K2Ag2SrCl6 (space group C2/m) by r2SCAN+rVV10 -> effective mass of electrons at an angle of 8° to the normal of the (100) plane 0.44 m_e, conduction-band effective mass along b 0.51 m_e, effective electron mass at 8° to the c direction 0.60 m_e